Calculated properties

| formula | space group | case | functional | remark | result |
|---|---|---|---|---|---|
| Cu3TaTe4 | P-43m | interstitial Ta | r²SCAN+rVV10 with HSE06 band edges | - | unpaired electron number in the q = +3 state 0.00; unpaired electron number in the q = +2 state 1; unpaired electron number in the q = +1 state 2; unpaired electron number in the q = 0 state 1; unpaired electron number in the q = -1 state 0.00 |
| Na3SiSe4 | P2_1/c | N incorporated on the Se sublattice, site 4e at 0.48 0.15 0.22 | r²SCAN+rVV10 with HSE06 band edges | - | unpaired electron number in the q = +1 state 0.00; unpaired electron number in the q = 0 state 1; unpaired electron number in the q = -1 state 0.00 |
| LiCuCO3 | P21/c | interstitial O | r²SCAN with HSE06 band edges | further charges may be stable | unpaired electron number in the q = -1 state 1; unpaired electron number in the q = -2 state 0.00 |
| Al5C3N | P6_3mc | Si incorporated on the N sublattice | r²SCAN with HSE06 band edges | further charges may be stable | unpaired electron number in the q = 0 state 1; unpaired electron number in the q = -1 state 0.00 |
| C14H10Br2Cu2N4 | C2/c | S incorporated on the N sublattice, site 8f at 0.07 0.27 0.09 | r²SCAN+rVV10 with HSE06 band edges | further charges may be stable | unpaired electron number in the q = 0 state 1; unpaired electron number in the q = -1 state 0.00 |
| orthorhombic MgSiN2 | - | vacant N site, site 4a at 0.11 0.16 0.42 | r²SCAN with HSE06 band edges | - | unpaired electron number in the q = +3 state 0.00; unpaired electron number in the q = +2 state 1; unpaired electron number in the q = +1 state 0.00; unpaired electron number in the q = 0 state 1; unpaired electron number in the q = -1 state 0.00; unpaired electron number in the q = -2 state 1 |
| ordered In0.5Al0.5N | I-42d | Mg incorporated on the In sublattice | r²SCAN with HSE06 band edges | further charges may be stable | unpaired electron number in the q = 0 state 1; unpaired electron number in the q = -1 state 0.00 |
| Bi12GeO20 | I23 | Al on Ge's site | r²SCAN with HSE06 band edges | - | unpaired electron number in the q = +1 state 0.00; unpaired electron number in the q = 0 state 1; unpaired electron number in the q = -1 state 0.00 |
| Y3IrO6 | R-3 | Ir-on-Y antisite | r²SCAN with HSE06 band edges | - | unpaired electron number in the q = +1 state 1; unpaired electron number in the q = 0 state 2; unpaired electron number in the q = -1 state 1; unpaired electron number in the q = -2 state 0.00; unpaired electron number in the q = -4 state 0.00 |
| Ca4GeP4 | P4_2/nmc | C incorporated on the P sublattice | r²SCAN with HSE06 band edges | further charges may be stable | unpaired electron number in the q = +2 state 1; unpaired electron number in the q = 0 state 1; unpaired electron number in the q = -1 state 0.00 |
| rutile SnO2 | - | C incorporated on the Sn sublattice | r²SCAN with HSE06 band edges | further charges may be stable | unpaired electron number in the q = +1 state 1; unpaired electron number in the q = 0 state 0.00 |
| aragonite CaCO3 | - | O self-interstitial | r²SCAN with HSE06 band edges | - | unpaired electron number in the q = +1 state 1; unpaired electron number in the q = 0 state 0.00; unpaired electron number in the q = -2 state 0.00 |
| sapphire (Al2O3) | - | Rh incorporated on the Al sublattice | r²SCAN with HSE06 band edges | further charges may be stable | unpaired electron number in the q = -4 state 0.00 |
| Li4TaNb3O12 | R3 | W incorporated on the Nb sublattice, site 3a at 0 0 0.11 | r²SCAN with HSE06 band edges | further charges may be stable | unpaired electron number in the q = +1 state 0.00; unpaired electron number in the q = 0 state 1; unpaired electron number in the q = -1 state 2 |
| Ba3SrZn2W2O12 | R3m | H at an interstitial site | r²SCAN with HSE06 band edges | further charges may be stable | unpaired electron number in the q = +1 state 0.00; unpaired electron number in the q = 0 state 1 |
| CuAu-ordered GaAs0.5P0.5 | P-4m2 | As-on-Ga antisite | r²SCAN with HSE06 band edges | further charges may be stable | unpaired electron number in the q = +2 state 0.00; unpaired electron number in the q = +1 state 1; unpaired electron number in the q = 0 state 0.00 |
| K4BeP2 | R-3m | Ga incorporated on the Be sublattice | r²SCAN+rVV10 with HSE06 band edges | further charges may be stable | unpaired electron number in the q = +1 state 0.00; unpaired electron number in the q = 0 state 1 |
| Y3AlO6 | Cmc2_1 | Mg incorporated on the Y sublattice, site 8b at 0.19 0.39 0.04 | r²SCAN with HSE06 band edges | - | unpaired electron number in the q = +1 state 0.00; unpaired electron number in the q = 0 state 1; unpaired electron number in the q = -1 state 0.00 |
| smithsonite (ZnCO3) | - | Cu at an interstitial site | r²SCAN with HSE06 band edges | further charges may be stable | unpaired electron number in the q = +2 state 1; unpaired electron number in the q = +1 state 0.00; unpaired electron number in the q = 0 state 1; unpaired electron number in the q = -1 state 0.00 |
| double perovskite Ba2DySbO6 | - | La incorporated on the Ba sublattice | r²SCAN with HSE06 band edges | further charges may be stable | unpaired electron number in the q = +1 state 0.00; unpaired electron number in the q = 0 state 1 |
| Zn4O(AsO4)2 | P21/c | interstitial O | r²SCAN with HSE06 band edges | - | unpaired electron number in the q = +1 state 1; unpaired electron number in the q = 0 state 0.00; unpaired electron number in the q = -1 state 1; unpaired electron number in the q = -2 state 0.00 |
| LiBeN | P2_1/c | vacant Be site | r²SCAN with HSE06 band edges | - | unpaired electron number in the q = +3 state 1; unpaired electron number in the q = +2 state 0.00; unpaired electron number in the q = 0 state 2; unpaired electron number in the q = -1 state 1; unpaired electron number in the q = -2 state 0.00 |
| Y2(CN2)3 | R-3c | vacant N site | r²SCAN with HSE06 band edges | - | unpaired electron number in the q = +1 state 0.00; unpaired electron number in the q = 0 state 1; unpaired electron number in the q = -1 state 2; unpaired electron number in the q = -2 state 1; unpaired electron number in the q = -3 state 0.00 |
| Cs2CdSn3Se8 | P2_12_12_1 | vacant Sn site, site 4a at 0.24 0.44 0.32 | r²SCAN+rVV10 with HSE06 band edges | further charges may be stable | unpaired electron number in the q = +2 state 0.00; unpaired electron number in the q = +1 state 1; unpaired electron number in the q = 0 state 0.00; unpaired electron number in the q = -1 state 1; unpaired electron number in the q = -2 state 0.00 |
| ZnTiF6 | R-3 | S incorporated on the F sublattice | r²SCAN with HSE06 band edges | further charges may be stable | unpaired electron number in the q = +3 state 0.00; unpaired electron number in the q = +1 state 0.00; unpaired electron number in the q = 0 state 1; unpaired electron number in the q = -1 state 0.00 |
| Mg2Si2As3P | C2 | P vacancy | r²SCAN with HSE06 band edges | further charges may be stable | unpaired electron number in the q = +3 state 0.00; unpaired electron number in the q = +1 state 0.00; unpaired electron number in the q = 0 state 1; unpaired electron number in the q = -1 state 0.00 |
| Sr3Al2As4 | C2/c | As-on-Al antisite | r²SCAN+rVV10 with HSE06 band edges | - | unpaired electron number in the q = +2 state 0.00; unpaired electron number in the q = +1 state 1; unpaired electron number in the q = 0 state 0.00; unpaired electron number in the q = -1 state 1; unpaired electron number in the q = -2 state 0.00 |
| MgSnN2 | Pna21 | Mg vacancy | r²SCAN with HSE06 band edges | - | unpaired electron number in the q = +2 state 0.00; unpaired electron number in the q = 0 state 0.00; unpaired electron number in the q = -1 state 1; unpaired electron number in the q = -2 state 0.00 |
| Li2GeO3 | Cmc2_1 | Li self-interstitial | r²SCAN with HSE06 band edges | further charges may be stable | unpaired electron number in the q = +1 state 0.00; unpaired electron number in the q = 0 state 1 |
| PdF4 | Fdd2 | H at an interstitial site | r²SCAN with HSE06 band edges | - | unpaired electron number in the q = +1 state 0.00; unpaired electron number in the q = 0 state 1 |
| AlTaO4 | Pbcn | Al on Ta's site | r²SCAN with HSE06 band edges | further charges may be stable | unpaired electron number in the q = 0 state 2; unpaired electron number in the q = -1 state 1; unpaired electron number in the q = -2 state 0.00 |
| CuAuGa2O4 | P-6m2 | N incorporated on the O sublattice, site 2h at 1/3 2/3 0.32 | r²SCAN with HSE06 band edges | - | unpaired electron number in the q = 0 state 1; unpaired electron number in the q = -1 state 0.00 |